First-principles data

CaSn2Se3 (Immm), +0.75% shear strain between [001] and [010] / r²SCAN (remark: doubtful: the cell may not be fully relaxed; without LO-TO splitting) / highest phonon wavenumber at q = 0 (without LO–TO splitting) 186 cm^-1